Calculations on W substituting for Ta in TaCrGaC in P-6m2 (1 in 8) with HSE06 hybrid DFT yield a density of states within about 0.4 eV of the Fermi level of 0.282 states/eV per atom, a spin polarisation near the Fermi level of 38.64 %, a net spin moment of the cell of 19.4 μB and a largest spin moment on one atom of 2.626 μB.

With r2SCAN meta-GGA, we obtain for Pt substituting for Ga in Ti2GaC MAX phase in P63/mmc (1 in 8) a density of states within about 0.4 eV of the Fermi level of 0.456 states/eV per atom.

Calculations on Cd_Ag (next to 12 Ag) in Ag₄Pt in R-3m (1 in 28) with DFT-LDA yield a density of states within about 0.4 eV of the Fermi level of 0.343 states/eV per atom.

Calculations on neutral Taᵢ in TaYGe in I4/mmm (30-atom cell) with WC yield a density of states within about 0.4 eV of the Fermi level of 0.717 states/eV per atom.

Calculations on B substituting for C in Sc8C3Se3O in R-3m (1 in 6) with DFT (PBEsol) yield a density of states within about 0.4 eV of the Fermi level of 0.410 states/eV per atom.

With r2SCAN meta-GGA, we obtain for As_Si (site 1 of 2) in Hf₅Si₄ in P4₁2₁2 (1 in 16) a density of states within about 0.4 eV of the Fermi level of 0.457 states/eV per atom.

Calculations on neutral Hᵢ in AlCr in P4/nmm (32-atom cell) with DFT-LDA yield a density of states within about 0.4 eV of the Fermi level of 0.544 states/eV per atom.

With DFT (PBEsol), we obtain for neutral Oᵢ in Sc₂YO₄ in Cmcm (42-atom cell) a density of states within about 0.4 eV of the Fermi level of 0.137 states/eV per atom.

With OFR2, we obtain for Ag₄BaAs₂ in P4₂/mnm a density of states within about 0.4 eV of the Fermi level of 0.226 states/eV per atom.

With r2SCAN meta-GGA, we obtain for Lu_Ba in IrBa₂O₄ in I4/mmm (1 in 10) a density of states within about 0.4 eV of the Fermi level of 0.425 states/eV per atom.

With HSE06 hybrid DFT, we obtain for neutral Vac_F (2-fold site) in CuTlF₃ in I4/mcm (30-atom cell) a density of states within about 0.4 eV of the Fermi level of 0.197 states/eV per atom.

Calculations on Se_Te (site 1 of 2) in Sc₄SbTe₃ in C2/m (1 in 18) with MS-B86bl yield a density of states within about 0.4 eV of the Fermi level of 0.663 states/eV per atom.